With r²SCAN, we obtain for an In atom (bonded to 5 O; 3.99 Å from the defect) at an O vacancy (charge 0; the missing O was bonded to 4 In; nearest metals In at 2.0 Å, In at 2.2 Å, In at 2.5 Å, In at 2.5 Å and In at 3.4 Å) in a-In₂O₃ (remark: such values missed their lab check, which had only other elements; a learned potential made the glass; it may ionize in a larger cell) a ¹¹⁵In NQCC (C_Q) of -247 MHz and a η (EFG) of 0.75.
Calculations on an In atom (with a share of the trapped electrons; neighbours O at 2.06, 2.10, 2.24 and 2.32 Å; nearest metal In at 2.66 Å; 5.21 Å from the defect) at interstitial H (charge -1; as a hydroxyl; nearest metals In at 2.5 Å, In at 2.5 Å, In at 2.8 Å, In at 3.0 Å and In at 3.3 Å) in amorphous In-Ga mixed oxide with a molar In-to-Ga ratio of 3:1 with r²SCAN (remark: such values missed their lab check, which had only other elements; a learned potential made the glass; it may ionize in a larger cell; metals trap two of the electrons, and in HSE06 such forms are almost never as stable as charge +1; includes a lasting rearrangement of the glass) yield a ¹¹⁵In NQCC (C_Q) of 190 MHz and a η (EFG) of 0.50.